Calculated properties

Crystal & Symmetry & Case & Theory & Result \\
\hline
delafossite YCuO2 & R-3m & Ti substituting for Y, 1 in 7 & DFT-r2SCAN & net spin magnetisation per cell 1 Bohr magnetons \\
niobium oxide dibromide & P-1 & 2D sheet, 2 layers & DFT (LDA) & ionization potential 5.77 eV \\